Calculated properties

DD-PBE0 on HSE06 geometries run on quartz (silica) (space group #154), fluorine interstitial paired with a substitutional germanium impurity at the silicon site, charge 0, spin 1/2, about C1 symmetry, nucleus: Si with 4 O at 1.60 to 1.63 Å, 2.93 Å from the atom with the most spin (remark: HSE06, which gave the structure, may spread the hole too far) finished: net spin on the atom (in its Voronoi cell) = -0.001 electrons
HSE run on Si (silicon), aluminum on a lattice site paired with aluminum on a lattice site, charge -1, spin 1/2, about D3d symmetry, nucleus: Si with 4 Si at 2.34 to 2.36 Å, 3.89 Å from the atom with the most spin, mean of 12 alike finished: net spin on the atom (in its Voronoi cell) = 0.000 electrons